Simulation summary

## low-density amorphous InGaZnO4 (5.24 g/cm³), Ga atom (bonded to 4 O; 3.88 Å from the defect) at an O vacancy (charge 0; the missing O was bonded to 1 In and 2 Zn; nearest metals In at 1.7 Å, Zn at 1.7 Å, Zn at 2.9 Å, Ga at 3.1 Å and Ga at 3.3 Å)
HSE06 on r2SCAN geometries results
remark: such values missed their lab check; a learned potential made the glass
⁷¹Ga quadrupolar coupling constant C_Q: 28.7 MHz